{"compound": "orthorhombic BaAcAgS3", "space_group": "Cmcm", "method": "r2SCAN+rVV10", "m_e* along a [mₑ]": 0.48, "effective electron mass in the b direction [mₑ]": 0.88, "c-axis electron effective mass [mₑ]": 1.1}
{"compound": "Rb4CuAuAs2", "space_group": "C2/m", "method": "r2SCAN+rVV10", "effective mass m_n* for electrons 12° away from the c axis [mₑ]": 0.26, "effective electron mass in the b direction [mₑ]": 0.60, "m_e* (12° from a*) [mₑ]": 0.78}
{"compound": "triclinic AcPuO4(OH)2", "space_group": "P-1", "method": "DFT-r2SCAN", "effective mass m_n* for electrons 18° away from the a axis [mₑ]": 11, "electron effective mass in a direction tilted 19 degrees from the perpendicular to the ab plane [mₑ]": 14, "m_e* at 14° from the (010) plane normal [mₑ]": 38}
{"compound": "orthorhombic CaSbO2I", "space_group": "Cmcm", "method": "DFT-r2SCAN", "c-axis electron effective mass [mₑ]": 0.59, "effective electron mass in the b direction [mₑ]": 0.67, "m_e* along a [mₑ]": 1.5}
{"compound": "RbKSnO3", "space_group": "C2/c", "method": "DFT-r2SCAN", "electron effective mass in a direction tilted 2 degrees from the perpendicular to the ab plane [mₑ]": 0.39, "effective electron mass in the b direction [mₑ]": 0.46, "effective mass m_n* for electrons 2° away from the a axis [mₑ]": 0.49}
{"compound": "rhombohedral K2P", "space_group": "R-3m", "method": "r2SCAN+rVV10", "electron effective mass in the ab plane [mₑ]": 0.27, "c-axis electron effective mass [mₑ]": 0.56}
{"compound": "triclinic (VO)3(AsO4)2·2H2O", "space_group": "P-1", "method": "r2SCAN+U", "electron effective mass m_e* (3° off the b-axis) [mₑ]": 1.1, "m_e* along a [mₑ]": 14}
{"compound": "orthorhombic DyAsTe", "space_group": "Pnma", "method": "DFT-r2SCAN", "effective electron mass in the b direction [mₑ]": 0.19, "c-axis electron effective mass [mₑ]": 0.19, "m_e* along a [mₑ]": 0.23}